rev-vdW-DF2 run on Ge2Sb2Te3 (space group R-3m) finished: net magnetic moment μ = 0.00 μ_B/atom
HSE06 run on sodium ditungstate (space group P2_1) finished: calculated smallest direct gap = 3.72 eV
phonons at Γ and the response to a field (r2SCAN) run on LiMoO2 (space group P-1) finished: low-frequency dielectric constant used as input to AMSET = 18.4, effective polar optical phonon energy ħω_po = 63 meV
r2SCAN+U run on Tl3Cu2V2O8 (space group P-1) finished: calculated smallest direct gap = 1.58 eV, calculated fundamental gap including spin–orbit effects = 1.52 eV
r²SCAN run on (01-18) Hf2B2C surface (space group R-3m) finished: surface energy per unit area = 2.91 J/m2
r²SCAN run on Mg3Zr4N7 (space group R3) finished: r2SCAN electron-phonon resistivity at 300 K in the lowest-resistivity direction = 37.83 uOhm cm, resistivity anisotropy ρ_max/ρ_min (r2SCAN) = 1.37, r2SCAN electron-phonon resistivity at 77 K in the Ziman approximation = 2.49 uOhm cm, phonon-limited (1/ρ)(dρ/dT) at T = 300 K = 0.480 % per K, τ_Drude (300 K, r2SCAN) = 12.9 fs, unscreened plasma frequency ω_p from the r²SCAN functional = 3.02 eV
r2SCAN+rVV10 run on Ba2AgScO4 (space group P4/mmm) finished: net magnetic moment μ = 0.00 μ_B/atom
r2SCAN+U run on CuMoO4 (space group P21/c) finished: formation energy = -1.53 eV atom⁻¹ [measured: CuMoO4 (P-1): formation enthalpy = -225 kcal/mol, or -1.63 eV/atom (298 K)]